## bare Cu(111), tricarbonyl(trimethylenemethane)ruthenium adsorbed on a full inhibitor layer of butyl(dimethylamino)dimethylsilane (bound by SiMe2(nBu)(NMe2) → SiC8H20N* + ½ H2; 1.3 per nm²), 1.48 nm² cell
transition-state theory on rev-vdW-DF2//r2SCAN+rVV10 results
remark: not checked against measurements; with estimated vibrations
log10 of the rate constant of molecular desorption in s⁻¹ (150 °C): 12.0

## amorphous HfO2 surface with an OH density of 6.7 nm⁻², inhibitor layer of hexafluoroacetylacetone (enol) (bound by Hhfac + OH* → C5HO2F6* + H2O), 1.19 nm² periodic slab model
ωB97M-V//r2SCAN+rVV10 results
remark: r2SCAN+rVV10 missed its lab check on layers' densities and losses; one patch of a glass that a learned potential made
saturation coverage (until sites run out or further molecules gain over 0.8 eV less than the first): 2.5 molecules per nm²

## clean (110) surface of molybdenum, reaction MoO2Br2 → MoOBr2* + O* at a full inhibitor layer of butanethiol (bound by BuSH → C4H9S* + ½ H2; 5.9 per nm²), 1.54 nm² periodic slab model
rev-vdW-DF2//r2SCAN+rVV10 results
remark: not checked against measurements; from a constrained structure, not a true saddle; the inhibitors move aside, over an unknown barrier; the top may be a constrained point on the way into the layer
transition-state energy (relative to the separated reactants): 1.78 eV
shift of the transition-state energy by the inhibitor (inhibited less uninhibited surface, each at its best site): 6.78 eV

## clean TiN (100) facet, reaction [CH3O3S]* + Ru(tmm)(CO)3 → [CH3O3S]Ru(tmm)(CO)2* + CO (Ru(tmm)(CO)3 = tricarbonyl(trimethylenemethane)ruthenium) at a full inhibitor layer of methanesulfonic acid (bound by MeSO3H → CH3SO3* + ½ H2; 5.6 per nm²), less one molecule per cell,, 1.78 nm² supercell, gas pressure 10 Pa
transition-state theory on r2SCAN+rVV10 results
remark: not checked against measurements; its electronic state is in doubt; with estimated vibrations
Arrhenius activation energy of desorption of the gaseous product (250 °C): 0.84 eV
log10 of the prefactor of desorption of the gaseous product in s⁻¹ (250 °C): 15.8
log10 of the rate constant of desorption of the gaseous product in s⁻¹ (250 °C): 7.7

## amorphous SiO2 surface with an OH density of 4.1 nm⁻², reaction O-[C5H10F3Si]* + HfCl4 → O-HfCl3* + [C5H10F3Si]Cl at a full inhibitor layer of (dimethylamino)dimethyl(3,3,3-trifluoropropyl)silane (bound by SiMe2(C2H4CF3)(NMe2) + H* → SiC5H10F3* + C2H7N; 2.1 per nm²), 1.45 nm² supercell, gas pressure 10 Pa
transition-state theory on HSE06-D3(BJ)//r2SCAN+rVV10 results
remark: not checked against measurements; one patch of a glass that a learned potential made; the slab has a lower form; with estimated vibrations
log10 of the rate constant of the reaction from the adsorbed state in s⁻¹ (250 °C): -6.9

## wurtzite CoO(0001) with 5.7 bridging OH per nm² (a model of cobalt's native oxide), reaction [C2H5O]* + Hf(NMe2)4 → NMe2* + [C2H5O]Hf(NMe2)3 (Hf(NMe2)4 = tetrakis(dimethylamido)hafnium) at a full inhibitor layer of ethanol (bound by EtOH + OH* → C2H5O* + H2O; 5.7 per nm²), less one molecule per cell,, 1.40 nm² cell, gas at 10 Pa
transition-state theory on optB88-vdW//r2SCAN+rVV10 results
remark: not checked against measurements; from a constrained structure, not a true saddle; this method nearly closes the oxide's gap; with estimated vibrations
Arrhenius activation energy of the reaction from the adsorbed state (250 °C): 1.18 eV
log10 of the rate constant of the reaction from the adsorbed state in s⁻¹ (250 °C): -1.5
log10 of the reaction probability per collision (250 °C): -13.5

## bare Si-Co-Si-terminated CoSi2(111) surface, reaction Ru(tmm)(CO)3 → Ru(tmm)(CO)2* + CO* (Ru(tmm)(CO)3 = tricarbonyl(trimethylenemethane)ruthenium) at a full inhibitor layer of (dimethylamino)trimethylsilane (bound by SiMe3(NMe2) → SiC5H14N* + H*; 2.7 per nm²), less one molecule per cell,, 1.10 nm² periodic slab model
r2SCAN+rVV10 results
remark: not checked against measurements; the top may be a constrained point on the way into the layer
transition-state energy (relative to the separated reactants): 0.32 eV
shift of the transition-state energy by the inhibitor (inhibited less uninhibited surface, each at its best site): 2.32 eV

## amorphous TiO2 with an OH density of 4.1 nm⁻² and an adsorbed O-Mo(CO)3(cht·H)* left by O-H* + Mo(cht)(CO)3, reaction Mo(CO)3(cht·H)* + H2 → MoH(CO)3(cht·H)* + H* (with that H on an atom that held the fragment), 1.46 nm² periodic slab model
r2SCAN+rVV10 results
remark: one patch of a glass that a learned potential made
length of the new H-O bond in the product: 0.98 Å
length of the new Mo-H bond in the product: 1.82 Å

## clean (110) surface of tungsten, dichlorobis(cyclopentadienyl)hafnium adsorbed on a full inhibitor layer of aniline (bound by aniline → C6H6N* + ½ H2; 2.7 per nm²), 1.48 nm² supercell, gas pressure 10 Pa
transition-state theory on optB88-vdW//r2SCAN+rVV10 results
remark: not checked against measurements; with estimated vibrations
log10 of the equilibrium fractional coverage by the intact molecule, ignoring reactions (250 °C): -4.8

## model native oxide of W: a-WO3, 4.1 OH nm⁻², reaction C6H11O* + H2 → C6H12O + H* at a full inhibitor layer of 3-hexyne (bound by hexyne + H* → C6H11*; 2.7 per nm²), 1.46 nm² periodic slab model
rev-vdW-DF2//r2SCAN+rVV10 results
remark: r2SCAN+rVV10 missed its lab check on layers' densities and losses; one patch of a glass that a learned potential made
activation barrier (from the adsorbed state): 2.26 eV
transition-state energy (relative to the separated reactants): 2.22 eV
reaction energy (from the separated reactants to the adsorbed products): 1.10 eV
reaction energy (from the separated reactants to the separated products): 1.51 eV
desorption energy of the gaseous product: 0.41 eV

## amorphous Al2O3 surface with an OH density of 7.2 nm⁻², reaction C11H19O2* + H2 → Hthd + H* at a full inhibitor layer of 2,2,6,6-tetramethyl-3,5-heptanedione (enol) (bound by Hthd + OH* → C11H19O2* + H2O; 1.8 per nm²), 1.11 nm² supercell, gas pressure 10 Pa
transition-state theory on optB88-vdW//r2SCAN+rVV10 results
remark: r2SCAN+rVV10 missed its lab check on layers' densities and losses; a higher saddle may lie on the way; crowded by its periodic images; one patch of a glass that a learned potential made; the slab has a lower form
Arrhenius activation energy of the reaction from the adsorbed state (250 °C): 1.99 eV
log10 of the rate constant of the reaction from the adsorbed state in s⁻¹ (250 °C): -8.2
log10 of the reaction probability per collision (250 °C): -24.1

## clean (0001) surface of ruthenium, bis(cyclopentadienyl)cobalt adsorbed on a full inhibitor layer of (dimethylamino)trimethylsilane (bound by SiMe3(NMe2) → SiC5H14N* + ½ H2; 1.9 per nm²), less one molecule per cell,, 1.57 nm² periodic slab model
rev-vdW-DF2//r2SCAN+rVV10 results
remark: not checked against measurements
molecular adsorption energy (negative if bound): -1.35 eV

## bare Mo(110) versus amorphous Si2N2O with 1.7 NH2, 3.4 OH and 3.4 NH per nm², initial uptake of MoCl5 with no inhibitor, precursor supplied at 10 Pa
transition-state theory on r2SCAN+rVV10 (no better than guessing on published processes) results
remark: this method missed its lab check on sticking probabilities; first steps on ideal surfaces, not a film's selectivity; one patch of a glass that a learned potential made; the slab has a lower form; this approach missed its lab check on selectivity; uptake on Mo(110) may be too high
log10 of the uptake rate on Mo(110) over that on Si2N2O (250 °C): 0.0
log10 of the uptake rate on Mo(110) over that on Si2N2O (400 °C): 0.0
log10 of the uptake rate on Mo(110) over that on Si2N2O (550 °C): 0.1

## a-Si3N4 with an areal density of 4.3 per nm² for NH2 and 4.3 per nm² for NH, reaction N-H* + HfCl4 → N-HfCl3* + HCl at a full inhibitor layer of pinacolborane (bound by HBpin + H* → BC6H12O2* + H2; 1.7 per nm²), less one molecule per cell,, 1.16 nm² supercell, gas pressure 10 Pa
transition-state theory on HSE06-D3(BJ)//r2SCAN+rVV10 results
remark: not checked against measurements; its edge-sharing tetrahedra may be unusually reactive; one patch of a glass that a learned potential made; the slab has a lower form; with estimated vibrations
Arrhenius activation energy of the reaction from the adsorbed state (250 °C): 0.87 eV
log10 of the rate constant of the reaction from the adsorbed state in s⁻¹ (250 °C): 4.8
log10 of the reverse rate constant in s⁻¹ (250 °C): 11.0
Arrhenius activation energy of desorption of the gaseous product (250 °C): 0.53 eV
log10 of the rate constant of desorption of the gaseous product in s⁻¹ (250 °C): 10.7
log10 of the reaction probability per collision (250 °C): 0.0

## a-MoO3 surface (4.1 OH nm⁻²) representing the native oxide of molybdenum, reaction Ru(cymene)(chd) → Ru(cymene)* + chd (Ru(cymene)(chd) = (1,3-cyclohexadiene)(p-cymene)ruthenium), 1.46 nm² periodic slab model
HSE06-D3(BJ)//r2SCAN+rVV10 results
remark: not checked against measurements; one patch of a glass that a learned potential made
reaction energy (from the separated reactants to the separated products): -0.34 eV

## clean (111) surface of rhodium, reaction [C6H6N]* + MoO2Cl2 → Cl* + [C6H6N]MoO2Cl at a full inhibitor layer of aniline (bound by aniline → C6H6N* + ½ H2; 3.0 per nm²), 0.99 nm² periodic slab model
r2SCAN+rVV10 results
remark: an unconfirmed saddle; r2SCAN+rVV10's magnetism here may be an artefact
reacting Mo-N distance at the transition state: 3.07 Å
reacting Mo-Cl distance at the transition state: 4.07 Å
reacting Cl-Rh distance at the transition state: 2.59 Å
reacting N-Rh distance at the transition state: 2.04 Å

## Si0.5Ge0.5(100):OH,H with OH on Si and H on Ge in each dimer, alternating sides along the row, inhibitor layer of aniline (bound by aniline → C6H6N* + H*, opening a bond of the surface), 1.22 nm² periodic slab model
r2SCAN+rVV10 results
remark: this method missed its lab check on layers' densities and losses; this layer may not form
saturation coverage (until sites run out or further molecules gain over 0.6 eV less than the first): 3.3 molecules per nm²

## clean (111) surface of platinum, reaction C5H7O2* + H2 → Hacac + H* at a full inhibitor layer of acetylacetone (enol) (bound by Hacac → C5H7O2* + ½ H2; 2.4 per nm²), 1.67 nm² periodic slab model
RPBE//r2SCAN+rVV10 results
remark: r2SCAN+rVV10 missed its lab check on layers' densities and losses
reaction energy (from the separated reactants to the adsorbed products): -0.31 eV
reaction energy (from the separated reactants to the separated products): -1.39 eV
desorption energy of the gaseous product: -1.08 eV

## Cl-terminated Si(100)-(2×1), one Cl per surface dimer atom, reaction Ru(tmm)(CO)3 → Ru(tmm)(CO)2* + CO (Ru(tmm)(CO)3 = tricarbonyl(trimethylenemethane)ruthenium), 1.18 nm² periodic slab model
rev-vdW-DF2//r2SCAN+rVV10 results
remark: r2SCAN+rVV10 missed its lab check on barriers
activation barrier (from the adsorbed state): 1.85 eV
transition-state energy (relative to the separated reactants): 1.53 eV

## AlN(0001), with NH2 on three in four of the top Al atoms and NH3 on the rest, carrying the product of N-H* + Ru(acac)3 → N-Ru(acac)2* + Hacac, reaction Ru(acac)2* + H2 → RuH(acac)* + Hacac, 1.00 nm² supercell, gas pressure 10 Pa
transition-state theory on rev-vdW-DF2//r2SCAN+rVV10 results
remark: not checked against measurements; a lower path may exist; the polar slab has an unscreened field; the precursor's own reaction is doubtful
Arrhenius activation energy of the reaction from the adsorbed state (250 °C): 0.98 eV
log10 of the rate constant of the reaction from the adsorbed state in s⁻¹ (250 °C): 0.9
log10 of the reaction probability per collision (250 °C): -12.5

## amorphous InGaZnO4 surface with an OH density of 6.9 nm⁻², reaction O-H* + Hf(OtBu)4 → O-Hf(OtBu)3* + tBuOH (Hf(OtBu)4 = tetrakis(tert-butoxo)hafnium), 2.33 nm² periodic slab model
r2SCAN+rVV10 results
remark: one patch of a glass that a learned potential made; the slab has a lower form
length of the new Hf-O bond in the product: 2.08 Å